formula & symmetry & theory & surface energy [J/m2] \\
\hline
Nd$_{2}$SiI$_{2}$(0001) surface & #166 & r2SCAN+rVV10 & 0.1 \\